First-principles data

Formula & Space group & Functional & Remark & Result \\
\hline
CaThN2 & I41/amd & HSE06+D3 & - & calculated smallest direct gap 1.82 eV; mass density 7.76 g/cm3; signed distance to the hull of all other phases (positive above) -190 meV/atom \\
cubic TiPtSb & #216 & r2SCAN & - & average volume per atom 20.2 Å3/atom \\
tetragonal Y$_2$ZnSb$_4$ & #119 & r2SCAN & - & incompressibility 63 GPa \\
monoclinic KCrSnO$_4$ & #6 & r2SCAN & - & net spin moment 0.00 μ_B/atom \\
cubic Li₂NdSn & Fm3̄m & r2SCAN & 4f moments left out & net spin moment 0.00 μ_B/atom \\
monoclinic Li$_5$CuO$_4$ & #12 & DD-r2SCANH with spin-orbit coupling & - & excess of the smallest direct bandgap over the fundamental bandgap at the DD-r2SCANH level 0.46 eV \\
Al3AsO6 & P-3 & r2SCAN+rVV10 & - & average volume per atom 10.4 Å3/atom \\
tetragonal EuCrO$_2$ & #123 & HSE06 & - & calculated smallest direct gap 0.12 eV; mass density 7.26 g/cm3 \\